Within GW (G0W0@r²SCAN), Bi₂SSeTe (P2₁/m) is found to have a calculated bandgap of 0.77 eV.